{"compound": "defect chalcopyrite CdGa₂Se₄", "method": "r2SCAN+rVV10", "energy of formation [eV/atom]": -0.73}